crystal	space group	system	theory	remark	net moment [μB per atom]
Mn3HgTe4	R3m	-	AM05	not the ground state	1.87
CoCu4	No. 12	-	AM05	-	0.30
Al2FeIr2PdTi2	No. 115	+2% equibiaxial strain in (001), other strain components zero	DFT-r2SCAN	-	0.11
FeIr7	No. 225	at 5 gigapascals	DFT-r2SCAN	not the ground state	0.56
Al4CuIr2Mo	No. 99	-	DFT-r2SCAN	-	0.12
HfRhCo4	F-43m	on the lattice of NbRhCo4	DFT-PBEsol	-	1.01
CuNi2Pt3	No. 123	-	DFT (LDA)	-	0.26
BLaNiRh2	No. 123	in the ScRh2NiB lattice	DFT (LDA)	-	0.00
CaMn2As2	P-3m1	-	DFT (LDA)	not the ground state	1.61
L12 Fe3Ga	Pm-3m	+2% biaxial strain in the (001) plane, other dimensions held	DFT-r2SCAN	-	1.84
antiperovskite AgMn3N	-	-	DFT-PBEsol	not the ground state	1.47
Ba2O6RuSr	No. 87	-1.5% equibiaxial strain in (001), other strain components zero	SOGGA11	not the ground state	0.20